(101) surface of α-cristobalite SiO₂ bearing 2.4 trimethylsiloxy and 2.4 OH groups per square nanometer, N atom (in a molecule with no bond to the surface; bonded to 2 C; accepting an H bond from O) of intact adsorbed pyridine, coverage 0.61 per nm² by r²SCAN+rVV10 (remark: one of several forms of this termination) → N-C bond distance 1.33 angstrom, hydrogen-bond distance to the H of the donor O–H group 1.64 angstrom, height relative to the topmost heavy atom of the surface before adsorption -1.2 angstrom
bare Ru(0001), N atom (in C2H6N; bonded to 2 C, and to 2 Ru of the surface) of the adsorbed product of the step SiMe3* → SiMe2* + Me* (earlier: SiMe3(NMe2) dissociates at its bond to NMe2), coverage 0.99 per nm² by r²SCAN+rVV10 (remark: the product may have lower forms) → N-C bond distance 1.46 angstrom, distance from N to the nearest surface Ru atom 2.12 angstrom, maximum bond length r_max(N–Ru_surf) 2.17 angstrom, height relative to the topmost heavy atom of the surface before adsorption 1.8 angstrom
4H-SiC, Nᵢ-Nᵢ complex, 4H polytype, charge -2, Cs symmetry by DFT (r2SCAN) (remark: further local modes may be missing) → minimum N-C bond distance at the defect site 1.436 angstrom, 2nd shortest N–C bond length at the defect 1.438 angstrom, net integrated spin magnetization 0 μB
amorphous InGaZnO₄ bearing 6.9 OH groups per square nanometer, N atom (bonded to 2 C and Ti; accepting an H bond from O; one of 3 alike) of intact adsorbed Ti(NMe2)4, coverage 0.86 per nm² by r²SCAN+rVV10 (remark: one small patch, and a learned potential made the glass; the surface is metastable, as it has a lower form) → N-C bond distance 1.46 angstrom, N-Ti bond distance 1.97 angstrom, hydrogen-bond distance to the H of the donor O–H group 1.88 angstrom, height relative to the topmost heavy atom of the surface before adsorption 0.7 angstrom